Calculated properties

AlMn2C [#194] / r²SCAN / volume per atom: 11.3 Å3/atom
InPb2Te2Br [#71] / r2SCAN+rVV10 / volume per atom: 34.3 Å3/atom
Sc10C3O8 [#166] / r²SCAN / volume per atom: 11.7 Å3/atom
ZnGeMoO6 [P-421m] / HSE06 / volume per atom: 14.2 Å3/atom
Mg24Zn4PdV3O32 [Immm] / r2SCAN+U / volume per atom: 9.6 Å3/atom
SnGdI8O23Cl [#1] / r2SCAN+rVV10 / volume per atom: 16.0 Å3/atom
double perovskite PtNiLa2O6 / HSE06 / volume per atom: 12.4 Å3/atom
La2GaAl3 [R-3m] / r²SCAN / volume per atom: 22.1 Å3/atom
LiAlSnSiN4 [Pc] / r²SCAN / volume per atom: 11.2 Å3/atom
MoBiTlO5 [#2] / r²SCAN / volume per atom: 18.6 Å3/atom
RhV15B16 [#25] / r²SCAN / volume per atom: 9.0 Å3/atom
U3V2O23Se3 [#5] / r2SCAN+D4 / volume per atom: 15.4 Å3/atom